Q: What does RPBE-D3//r2SCAN+rVV10 give for SiH2Cl2 adsorbed on the clean α-Al2O3(0001) surface (intact molecule, surface coverage 0.73 nm^-2) (remark: not checked against measurements; at best metastable, as a reacted form is lower in r2SCAN+rVV10)?
A: The energy of adsorption, negative when adsorption is favorable is -0.79 eV.

Q: What does vdW-DF2 give for C2H5SH(ads) on clean Al(111) (intact molecule, surface coverage 0.91 nm^-2) (remark: the same calculation in r2SCAN+rVV10 missed its lab check)?
A: The energy of adsorption, negative when adsorption is favorable is -0.36 eV.

Task: estimate the r2SCAN+rVV10//rev-vdW-DF2 result for H2 on the (111) surface of rhodium precovered with 7.0 chlorine atoms per nm² (simulation cell of 1.01 nm² in the surface plane) (remark: the same calculation in rev-vdW-DF2 missed its lab check on clean surfaces; the slab's lower magnetic state isn't used).
Answer: E_ad (negative = bound) 0.00 eV

Q: What does optB88-vdW//rev-vdW-DF2 give for CH3I/δ-Ni2Si(100) (Ni-terminated, axes b < a < c) (remark: the same calculation in rev-vdW-DF2 missed its lab check)?
A: The E_ad (negative = bound) is -1.11 eV and the ΔE_form with CH4, HI and H2 gases as the energy reference is -0.48 eV.

Q: What does RPBE give for methyl alcohol adsorbed on an uncovered tantalum (110) surface (intact molecule, surface coverage 0.81 nm^-2) (remark: the same calculation in r2SCAN+rVV10 missed its lab check; at best metastable, as a reacted form is lower in r2SCAN+rVV10)?
A: The energy of adsorption, negative when adsorption is favorable is -0.34 eV.

Q: What does r2SCAN+rVV10 give for ZrCl4 on an unpassivated Ge(100) wafer surface, p(2×2) with buckled dimers (intact molecule, surface coverage 0.78 nm^-2) (remark: this method missed its lab check)?
A: The energy of adsorption, negative when adsorption is favorable is -1.25 eV.

Q: What does HSE06-D3//r2SCAN+rVV10 give for CH4 adsorbate on a bare m-HfO2(001) slab (intact molecule, surface coverage 0.95 nm^-2) (remark: the surface is metastable, as it has a lower form)?
A: The energy of adsorption, negative when adsorption is favorable is -0.28 eV.

Task: estimate the ωB97M-V//r2SCAN+rVV10 result for HfI4 on a suspended single layer of MoS2 (intact molecule, surface coverage 0.72 nm^-2) (remark: not checked against measurements).
Answer: energy of adsorption, negative when adsorption is favorable -0.71 eV

Q: What does RPBE-D3//r2SCAN+rVV10 give for SiH2Cl2 adsorbed on hydroxylated anatase TiO2(001) with 4.7 × 10¹⁴ terminal OH per cm² (intact molecule, surface coverage 0.78 nm^-2) (remark: not checked against measurements; partly dissociated, with a bond stretched by over 18%; the real surface's reconstruction is left out)?
A: The energy of adsorption, negative when adsorption is favorable is -0.35 eV.

Q: What does rev-vdW-DF2//r2SCAN+rVV10 give for atomic H adsorbed on dried amorphous SiO2, with strained, exposed Si and 1.4 free OH per nm² (adsorbate density 0.69 nm^-2) (remark: the same calculation in r2SCAN+rVV10 missed its lab check; one small patch, and a learned potential made the glass; the surface is metastable, as it has a lower form; a bond of the surface opens)?
A: The energy of adsorption, negative when adsorption is favorable is -1.57 eV and the E(adsorbate/surface) − E(surface) − ½E(H2) is 0.86 eV.

Task: estimate the rev-vdW-DF2 result for CH3NH2 adsorbed on Al-terminated Al3Ti(110) (remark: this method missed its lab check).
Answer: E_ad (negative = bound) -1.04 eV and ΔE_form with CH4, NH3 and H2 gases as the energy reference -0.01 eV

Q: What does optB88-vdW//rev-vdW-DF2 give for SiH3N(C(CH3)(NCH3))(CH3) adsorbed on Ni/Si-terminated NiSi(111) (remark: the same calculation in rev-vdW-DF2 missed its lab check; some starts fell apart, so it may be short-lived)?
A: The E_ad (negative = bound) is -2.29 eV and the E_f (vs. CH4(g), NH3(g), SiH4(g), H2(g)) is 1.88 eV.

Q: What does r2SCAN+rVV10 give for HNMe2 adsorbed on AlN(0001), with NH2 on three in four of the top Al atoms and NH3 on the rest (intact molecule, surface coverage 1.00 nm^-2) (remark: not checked against measurements; the slab has an unscreened polarization field)?
A: The energy of adsorption, negative when adsorption is favorable is -0.48 eV.

Q: What does rev-vdW-DF2 give for H2O on CO-precovered Ru(0001) (9.8 CO/nm²) (simulation cell of 1.02 nm² in the surface plane) (remark: this method missed its lab check on clean surfaces)?
A: The E_ad (negative = bound) is -1.08 eV and the E_ads − E_ads(clean surface), positive if weaker is -0.47 eV.

Q: What does optB88-vdW//rev-vdW-DF2 give for CH3CHCH2 adsorbed on Si-terminated hexagonal MoSi2(10-11) (remark: the same calculation in rev-vdW-DF2 missed its lab check)?
A: The E_ad (negative = bound) is -1.37 eV and the energy of formation from CH4(g) and H2(g) is 1.43 eV.

Q: What does RPBE-D3//r2SCAN+rVV10 give for MoO2Cl2 adsorbed on Si(111) with monolayer CH3 termination of the top Si atoms (intact molecule, surface coverage 0.87 nm^-2) (remark: not checked against measurements; the gap nearly closes, so it's sensitive to the cell and method)?
A: The energy of adsorption, negative when adsorption is favorable is -0.37 eV.

Task: estimate the rev-vdW-DF2//r2SCAN+rVV10 result for SiH3(NMe2) adsorbed on hydroxylated monoclinic ZrO2(-111), with 4.5 bridging OH per nm² (intact molecule, surface coverage 0.75 nm^-2) (remark: not checked against measurements; a bond of the surface opens).
Answer: energy of adsorption, negative when adsorption is favorable -1.48 eV

Task: estimate the RPBE-D3//r2SCAN+rVV10 result for SiH2Cl2 on hydroxyl-covered wurtzite ZnO (10-10) with μ1-OH, bridging OH and H2O densities of 3.0, 3.0 and 3.0 nm⁻², respectively (intact molecule, surface coverage 0.75 nm^-2) (remark: not checked against measurements; at best metastable, as a reacted form is lower in r2SCAN+rVV10).
Answer: energy of adsorption, negative when adsorption is favorable -0.77 eV

Q: What does ωB97M-V//r2SCAN+rVV10 give for atomic Cl adsorbed on amorphous Si2N2O with 1.7 NH2, 3.4 OH and 3.4 NH per nm² (adsorbate density 0.85 nm^-2) (remark: not checked against measurements; one small patch, and a learned potential made the glass; the surface is metastable, as it has a lower form)?
A: The energy of adsorption, negative when adsorption is favorable is -0.92 eV and the E(adsorbate/surface) − E(surface) − ½E(Cl2) is 0.34 eV.

Q: What does rev-vdW-DF2 give for HCOOH on the (110) surface of molybdenum precovered with 10.7 fluorine atoms per nm² (simulation cell of 1.12 nm² in the surface plane) (remark: this method missed its lab check on clean surfaces; the layer rearranges into a higher form than its reference, and a lower one may exist; the layer has a lower arrangement that the search missed)?
A: The E_ad (negative = bound) is -1.40 eV and the E_ads − E_ads(clean surface), positive if weaker is 0.29 eV.

Task: estimate the rev-vdW-DF2//r2SCAN+rVV10 result for HNMe2 adsorbed on Si0.5Ge0.5(100)-(2×1), with one H on each dimer atom (coverage 0.82 per nm², intact) (remark: not checked against measurements; one random arrangement of the alloy).
Answer: energy of adsorption, negative when adsorption is favorable -0.31 eV

Q: What does r2SCAN+rVV10 give for AlMe2Cl adsorbed on bare tetragonal SrTiO3(001), TiO2-ended (intact molecule, surface coverage 0.83 nm^-2) (remark: not checked against measurements; partly dissociated, with a bond stretched by over 18%; the real surface's reconstruction is left out; counts from the monomer, though the vapour can be largely dimers; at best metastable, as a reacted form is lower in r2SCAN+rVV10)?
A: The energy of adsorption, negative when adsorption is favorable is -2.85 eV.

Q: What does rev-vdW-DF2 give for O3 adsorbed at the bare (100) facet of TiN (intact molecule, surface coverage 0.86 nm^-2) (remark: the same calculation in r2SCAN+rVV10 missed its lab check; at best metastable, as a reacted form is lower in r2SCAN+rVV10)?
A: The energy of adsorption, negative when adsorption is favorable is -4.36 eV.

Task: estimate the rev-vdW-DF2 result for Al(N(CH3)2)F2 adsorbed at the Al/Rh-terminated (110) face of RhAl (remark: this method missed its lab check).
Answer: E_ad (negative = bound) -2.42 eV and reaction energy of formation from solid aluminum and the gases CH4, NH3, HF and H2 -3.41 eV

Task: estimate the r2SCAN+rVV10//rev-vdW-DF2 result for Al(CH3CH(CH2)CH3)2(acac) adsorbed on Al-terminated θ-CuAl2(001) (acac: acetylacetonate) (remark: the same calculation in rev-vdW-DF2 missed its lab check).
Answer: E_ad (negative = bound) -2.04 eV and energy of formation from Al(s), CH4(g), H2O(g) and H2(g) 7.73 eV

Q: What does vdW-DF2 give for NEt3 adsorbed on bare β-Mo2N(001) (intact molecule, surface coverage 0.69 nm^-2) (remark: the same calculation in r2SCAN+rVV10 missed its lab check; the surface is metastable, as it has a lower form)?
A: The energy of adsorption, negative when adsorption is favorable is -0.93 eV.

Task: estimate the RPBE-D3//r2SCAN+rVV10 result for adsorbed H2S on rutile GeO2(110) after fluorination to 5.6 terminal plus 5.6 bridging F per nm² (intact molecule, surface coverage 0.93 nm^-2) (remark: not checked against measurements; depends on the slab's thickness).
Answer: energy of adsorption, negative when adsorption is favorable -0.33 eV

Q: What does rev-vdW-DF2//r2SCAN+rVV10 give for HCl adsorbed on GaN(0001), with H on three in four of the top Ga atoms (intact molecule, surface coverage 0.95 nm^-2) (remark: not checked against measurements; the slab has an unscreened polarization field; at best metastable, as a reacted form is lower in r2SCAN+rVV10)?
A: The energy of adsorption, negative when adsorption is favorable is -0.13 eV.

Task: estimate the rev-vdW-DF2 result for SiO adsorbed on the (100) facet of RuAl with Al as the terminating layer (remark: this method missed its lab check).
Answer: E_ad (negative = bound) -2.51 eV and ΔE_form with H2O, SiH4 and H2 gases as the energy reference -1.21 eV

Q: What does ωB97M-V//r2SCAN+rVV10 give for AlCl3 on β-Si3N4(0001) with 6.0 F and 6.0 NH per nm² (intact molecule, surface coverage 0.67 nm^-2) (remark: not checked against measurements; counts from the monomer, though the vapour can be largely dimers)?
A: The energy of adsorption, negative when adsorption is favorable is -1.09 eV.

Task: estimate the rev-vdW-DF2//r2SCAN+rVV10 result for acetic acid adsorbed on a free monolayer of WSe2 (intact molecule, surface coverage 0.66 nm^-2) (remark: not checked against measurements).
Answer: energy of adsorption, negative when adsorption is favorable -0.27 eV

Task: estimate the rev-vdW-DF2//r2SCAN+rVV10 result for atomic H adsorbed on bare GaP(110) (coverage 0.80 per nm²) (remark: the same calculation in r2SCAN+rVV10 missed its lab check; the gap nearly closes, so it's sensitive to the cell and method).
Answer: energy of adsorption, negative when adsorption is favorable -1.83 eV and E(adsorbate/surface) − E(surface) − ½E(H2) 0.60 eV